{"compound": "hexagonal PtLi", "space_group": "P-6m2", "method": "DFT (PBEsol)", "300 K resistivity of 8-nm-wide square nanowires calculated with spin-orbit interaction [μΩ·cm]": 8.4}